compound & symmetry & case & theory & result \\
\hline
MgZn2BeO4 & I-42m & (101) surface, ending in half a plane of Be over O & DFT (r2SCAN) & out-of-plane displacement of outer beryllium atoms (positive away from the slab centre) -0.51 Å \\
tetragonal Ru₂Sr₃O₇ (001) surface & - & O termination above Sr & DFT (r2SCAN) & out-of-plane displacement of outer oxygen atoms (positive away from the slab centre) 0.00 Å \\
Mn₃As (110) surface & Cmcm, orthorhombic & Mn termination above As & DFT (r2SCAN) & out-of-plane displacement of outer manganese atoms (positive away from the slab centre) 0.10 Å \\
KNdW2O8 & C2/m & (11-1) surface, ending in O over O & DFT (r2SCAN) & out-of-plane displacement of outer oxygen atoms (positive away from the slab centre) 0.14 Å \\
TiAsO₄F (101) surface & C2/c, monoclinic & 0.5 F (out of TiAsF) termination above O, O, TiAsF₀.₅ (out of TiAsF) and O & DFT (r2SCAN) & out-of-plane displacement of outer fluorine atoms (positive away from the slab centre) -0.09 Å \\
Na2VO(P2O7) & P21/c & (010) surface, ending in O over Na & r2SCAN+U & out-of-plane displacement of outer oxygen atoms (positive away from the slab centre) -0.06 Å \\
AlAuV (100) surface & P4/nmm, tetragonal & a half layer of AlAuV termination above AlAuV & DFT (r2SCAN) & out-of-plane displacement of outer aluminum atoms (positive away from the slab centre) -0.30 Å; out-of-plane displacement of outer vanadium atoms (positive away from the slab centre) -0.18 Å; out-of-plane displacement of outer gold atoms (positive away from the slab centre) -0.46 Å \\
In₂BaAs₂ (101̄) surface & P2/m, monoclinic & a half layer of Ba termination above Ba & r2SCAN+rVV10 & out-of-plane displacement of outer barium atoms (positive away from the slab centre) -0.20 Å \\